First-principles data

amorphous Y2Si2O7, reaction Si-O + HF → Si-F + H-O of one molecule with one Si-O bond, at one 1.67 Å bond picked as typical, with the attacked Si bonded to 4 O, and the leaving O to 2 Si at an angle of 123° to the bond, with the molecule beside it, before it reacts / r2SCAN+rVV10 (remark: a learned potential made the glass) / Bader effective charge of the Si being attacked 3.22 e / net atomic charge of the leaving O from Bader analysis -1.65 e / Bader charge of the molecule-derived F -0.82 e / net atomic charge of the transferred H from Bader analysis 0.73 e
amorphous SiO₂ surface with 4.1 fluorine atoms per square nanometer, etch step (*O)SiF3 + HF(g) + NH3(g) → *OH + NH3(g) + SiF4(g) (HF breaking the last Si-O back bond, with NH3 as the proton's relay; once the site has reacted with 2 HF), reaction site: Si, initial bonds to F: 1.56, 1.57 and 1.57 Å, to O: 1.60 Å, bond broken: 1.60 Å, cell area: 1.45 nm² / HSE06-D3(BJ)//r2SCAN+rVV10 (remark: not checked against measurements; a proton is already shared or passed in the adsorbed state; one patch of a glass that a learned potential made; one site of one small amorphous model; the surface is metastable, as it has a lower form) / energy of co-adsorption of both molecules prior to reaction (exothermic negative) -1.37 eV
diffusion of the pair of substitutional Zn and a vacancy on Ni sites in bulk CsCl-type NiAl / DFT (r2SCAN) (remark: not checked against measurements) / activation energy for migration 2.83 eV
theta-Al₂O₃, pair made of an Y atom occupying an Al lattice site and an Al vacancy, in the most stable geometry along its diffusion pathway / hybrid DFT (HSE06) (remark: a rival form or path lies close; not checked against measurements) / P_min (q = -3, E_F at VBM), lowest principal value of the elastic dipole tensor P_ij (P > 0 for expansion) -6.8 eV / elastic dipole P_mid (intermediate eigenvalue, positive for outward expansion of the crystal), charge -3, E_F = VBM 19.0 eV / maximum eigenvalue of the elastic dipole tensor P_ij for q = -3 and E_F = E_VBM (positive = expansive) 31.5 eV
monoclinic Ga₂O₃, Nb atom occupying a Ga lattice site, 6-coordinate Ga site, mean Ga–O bond length 2.00 Å, spin-only moments 0 μB (charge +2) and 1 μB (charge +1) / HISS / generalised configuration coordinate offset ΔQ between the +2 and +1 charge states 1.89 amu^½ Å / maximum displacement of any atom between the q = +2 and q = +1 geometries 0.12 Å
clean In₀.₅Ga₀.₅As(110), surface In atom (bonded to 3 As, and to Cl of the adsorbate; 0.5 Å below the adsorbate-free surface's top heavy atom) beside intact adsorbed HfCl4, at a coverage of 0.69/nm² / r2SCAN+rVV10 (remark: the alloy is an ordered stand-in) / shortest In–As bond 2.59 Å / largest bonded In–As distance 2.63 Å / In–Cl(ads) bond length 2.83 Å
[Ag(C₂O₄)₂]³⁻ anion in water, roughly T-shaped, singlet, ligand bound by 3 carboxyl O; ligand, in any protonation state: oxalate / ωB97M-V/SMD//B3LYP-D4 with no outer waters / minimum WBI of the Ag–O bonds to the ligand's carboxyl donor atoms 0.09 / highest WBI among the bonds from Ag to the ligand's carboxyl O atoms 0.21
amorphous In-Ga-Zn oxide (In:Ga:Zn = 2:1:3), In atom (bonded to 6 O; 2.86 Å from the defect) at interstitial H (charge -1; as a hydroxyl; nearest metals In at 2.3 Å, In at 2.5 Å, Zn at 2.5 Å, Zn at 2.6 Å and Zn at 2.7 Å) / LAK on r2SCAN geometries (remark: such values missed their lab check, which had only other elements; a learned potential made the glass; metals trap two of the electrons, and in HSE06 such forms are almost never as stable as charge +1) / indium-115 quadrupolar coupling C_Q 135 MHz
In₂O₃(111) (bixbyite, fluorinated, bridging F at 3.4 nm⁻²), surface O atom (bonded to H and 3 In; 0.8 Å below the adsorbate-free surface's top heavy atom) beside reacted HCOOH (split into CHO2 (on In) and H (on O)), at a coverage of 0.56/nm² / r2SCAN+rVV10 (remark: other products may be lower) / r(O-H) 0.97 Å / shortest O–In bond 2.23 Å / largest bonded O–In distance 2.32 Å
Hf₀.₅Zr₀.₅O₂/SiO₂ bilayer on (001) silicon, O atom (bonded to 1 H at 0.97 Å, 1 Si at 1.70 Å and 1 Zr at 2.22 Å; bonded to the added H; 2.3 Å into the amorphous SiO2 from the SiO2/Hf0.5Zr0.5O2 interface nearest the channel's lower face) at interstitial H (charge +1; 2.8 Å into the amorphous SiO2 from the SiO2/Hf0.5Zr0.5O2 interface nearest the channel's lower face) in a stack / r2SCAN ΔSCF on HSE06 geometries (remark: atoms' shifts narrowly missed their lab check; one small model of the interface) / O 1s core-level shift relative to the same atom in the defect-free structure 2.94 eV
bare tetragonal SrTiO3(001), TiO2-ended, ordered monolayer of the carboxylic acid C5H10O2 (R-COOH → RCOO* + H*, R = butyl, H* on a surface anion), packing density 3.3 molecules/nm², 1 per supercell / r2SCAN+rVV10 on rev-vdW-DF2 geometries (remark: this kind of calculation missed its lab check; such changes were mostly too negative) / Φ_coated − Φ_uncoated (step in E_vac at zero band bending) -0.73 eV
gas-phase ion-pair formation e⁻ + Se(NMe2) → Se⁻ + NMe2⁺ (rearranged) + e⁻ / ωB97M-V//ωB97X-D3(BJ) (remark: not checked against measurements) / 0 K thermochemical threshold energy 6.22 eV
gaseous Bi(NMe2), name: (dimethylamido)bismuth / binary-encounter-Bethe (BEB) theory on G0W0 levels//ωB97X-D3(BJ) (remark: not checked against measurements; a ground state's spin is unsure) / electron-impact TICS at 8 eV 0.199 Å² / electron-impact TICS at 10 eV 1.25 Å² / electron-impact TICS at 12 eV 2.40 Å² / electron-impact TICS at 15 eV 4.11 Å² / electron-impact TICS at 20 eV 7.21 Å² / electron-impact TICS at 30 eV 11.2 Å²
clean GaN(101̄0), O atom (bonded to C, and to Ga of the surface; one of 2 alike) of intact adsorbed CO2, at a coverage of 1.01/nm² / r2SCAN+rVV10 / r(O-C) 1.29 Å / adsorbate–surface O–Ga bond length 2.08 Å / vertical position with respect to the top non-H surface atom prior to adsorption 1.8 Å
hexagonal La₂O₃, C atom occupying a La lattice site, μ_tot(q = +2) = 1 μB, μ_tot(q = +1) = 0 μB / DFT (r2SCAN) (remark: the same atoms are lower as another defect; such values missed their lab check) / energy of the effective phonon mode at charge +2, 1D configuration coordinate for the +2/+1 transition 18 meV / lattice relaxation energy in charge state +1, starting from the relaxed structure of charge state +2 1.23 eV / mean number of phonons emitted (Huang–Rhys factor) on relaxing in charge state +1 from the charge +2 geometry 43 / energy of the effective phonon mode at charge +1, 1D configuration coordinate for the +2/+1 transition 24 meV / full width at half maximum of the emission band at 0 K for electron capture at charge +2 0.54 eV
Cl adsorbed on clean Pd(100), coverage 6.6 nm⁻², reaction Cl(g) → Cl(surface), surface area of 1.21 nm² per cell / RPBE//r2SCAN+rVV10 (remark: r2SCAN+rVV10 missed its lab check; its electronic state is in doubt; r2SCAN+rVV10's magnetism here may be an artefact) / mean energy change of the reaction on going from zero to this coverage -2.49 eV